Compound, Symmetry, Method, Result
hexagonal aluminum monoselenide (AlSe), "P6̄m2, no. 187", r²SCAN+rVV10 shifted to the HSE06 gap, static index of refraction (electronic only) 2.50; electronic contribution to the dielectric constant 6.26; refractive index n (λ = 589 nm) 2.69; optical anisotropy Δn in the long-wavelength limit 0.127; Δn at 589 nm 0.157; optical absorption edge at 1 μm⁻¹ (direct transitions only) 3.00 eV
C6H14AgClN2O4, P21/m, r²SCAN+rVV10 shifted to the HSE06 gap, static index of refraction (electronic only) 1.66; electronic contribution to the dielectric constant 2.75; refractive index n (λ = 589 nm) 1.67; optical anisotropy Δn in the long-wavelength limit 0.015; Δn at 589 nm 0.017; νd 60
monoclinic Co₃O₈Yb₂, "C2, no. 5", r²SCAN+U shifted to the HSE06 gap, static index of refraction (electronic only) 2.33; electronic contribution to the dielectric constant 5.43; refractive index n (λ = 589 nm) 2.50; optical anisotropy Δn in the long-wavelength limit 0.085; Δn at 589 nm 0.127; optical absorption edge at 1 μm⁻¹ (direct transitions only) 2.52 eV
Cs2MgBr4, I4/mmm, r²SCAN+rVV10 shifted to the HSE06 gap, static index of refraction (electronic only) 1.74; electronic contribution to the dielectric constant 3.02; refractive index n (λ = 589 nm) 1.77; optical anisotropy Δn in the long-wavelength limit 0.005; Δn at 589 nm 0.006; νd 36
orthorhombic O₇V₃Zn, "Pnma, no. 62", r²SCAN+U shifted to the HSE06 gap, static index of refraction (electronic only) 2.05; electronic contribution to the dielectric constant 4.20; refractive index n (λ = 589 nm) 2.11; optical anisotropy Δn in the long-wavelength limit 0.198; Δn at 589 nm 0.204; νd 22
triclinic C₁₈H₃₄N₄O₁₀U, "P1̄, no. 2", r²SCAN+rVV10 shifted to the HSE06 gap, static index of refraction (electronic only) 1.63; electronic contribution to the dielectric constant 2.66; refractive index n (λ = 589 nm) 1.66; optical anisotropy Δn in the long-wavelength limit 0.089; Δn at 589 nm 0.113; νd 32
orthorhombic CNpO₅, "Imm2, no. 44", r²SCAN+rVV10 shifted to the HSE06 gap, static index of refraction (electronic only) 1.80; electronic contribution to the dielectric constant 3.25; refractive index n (λ = 589 nm) 1.83; optical anisotropy Δn in the long-wavelength limit 0.116; Δn at 589 nm 0.109; νd 41
hexagonal K₆P₄W, "P6₃mc, no. 186", r²SCAN+rVV10 shifted to the HSE06 gap, static index of refraction (electronic only) 2.41; electronic contribution to the dielectric constant 5.79; refractive index n (λ = 589 nm) 3.11; optical anisotropy Δn in the long-wavelength limit 0.046; Δn at 589 nm 0.189; optical absorption edge at 1 μm⁻¹ (direct transitions only) 1.81 eV
tetragonal CrLuO₄, "I4₁22, no. 98", r²SCAN+U shifted to the HSE06 gap, static index of refraction (electronic only) 2.24; electronic contribution to the dielectric constant 5.01; refractive index n (λ = 589 nm) 2.82; optical anisotropy Δn in the long-wavelength limit 0.157; Δn at 589 nm 0.001; optical absorption edge at 1 μm⁻¹ (direct transitions only) 2.27 eV
orthorhombic Mg₂N₃P, "Cmc2₁, no. 36", r²SCAN shifted to the HSE06 gap, static index of refraction (electronic only) 1.96; electronic contribution to the dielectric constant 3.83; refractive index n (λ = 589 nm) 1.99; optical anisotropy Δn in the long-wavelength limit 0.014; Δn at 589 nm 0.016; νd 44
monoclinic Cl₂CoH₆N₂, "C2/m, no. 12", r²SCAN+U+rVV10 shifted to the HSE06 gap, static index of refraction (electronic only) 1.71; electronic contribution to the dielectric constant 2.93; refractive index n (λ = 589 nm) 1.73; optical anisotropy Δn in the long-wavelength limit 0.069; Δn at 589 nm 0.075; νd 45
triclinic C₉H₁₀NO₉Sm, "P1̄, no. 2", r²SCAN+rVV10 shifted to the HSE06 gap, static index of refraction (electronic only) 1.70; electronic contribution to the dielectric constant 2.89; refractive index n (λ = 589 nm) 1.74; optical anisotropy Δn in the long-wavelength limit 0.238; Δn at 589 nm 0.282; νd 21
tetragonal BaCsO₄Pa, "I4mm, no. 107", r²SCAN shifted to the HSE06 gap, static index of refraction (electronic only) 1.89; electronic contribution to the dielectric constant 3.56; refractive index n (λ = 589 nm) 1.92; optical anisotropy Δn in the long-wavelength limit 0.080; Δn at 589 nm 0.084; νd 42
rhombohedral AgAs₃O₁₂Ti₂, "R3̄c, no. 167", r²SCAN shifted to the HSE06 gap, static index of refraction (electronic only) 1.89; electronic contribution to the dielectric constant 3.55; refractive index n (λ = 589 nm) 1.94; optical anisotropy Δn in the long-wavelength limit 0.040; Δn at 589 nm 0.048; νd 23
C4H16N2O10, P-1, r²SCAN+rVV10 shifted to the HSE06 gap, static index of refraction (electronic only) 1.56; electronic contribution to the dielectric constant 2.42; refractive index n (λ = 589 nm) 1.57; optical anisotropy Δn in the long-wavelength limit 0.131; Δn at 589 nm 0.137; νd 72
orthorhombic Se₃Sr₂Zn, "Pnma, no. 62", r²SCAN+rVV10 shifted to the HSE06 gap, static index of refraction (electronic only) 2.36; electronic contribution to the dielectric constant 5.55; refractive index n (λ = 589 nm) 2.49; optical anisotropy Δn in the long-wavelength limit 0.009; Δn at 589 nm 0.011; νd 13